Calculations on InIr₄Ti₅ (space group P4/mmm) with r2SCAN meta-GGA yield a colour CIELAB (L*) of 79, a colour CIELAB (a*) of -2, a colour CIELAB (b*) of 0.00 and a colour CIELAB (C*) of 2.
Calculations on Pb₃PtBa (space group I4mm) with r2SCAN meta-GGA yield a colour CIELAB (L*) of 80, a colour CIELAB (a*) of 0.00, a colour CIELAB (b*) of 3 and a colour CIELAB (C*) of 3.
With r2SCAN meta-GGA, we obtain for Zn₃PtBa (space group Cmcm) a colour CIELAB (L*) of 81, a colour CIELAB (a*) of 2, a colour CIELAB (b*) of 15 and a colour CIELAB (C*) of 15.
With r2SCAN meta-GGA, we obtain for GaIn₅Mg₆ (space group C2/m) a colour CIELAB (L*) of 89, a colour CIELAB (a*) of -4, a colour CIELAB (b*) of -7 and a colour CIELAB (C*) of 8.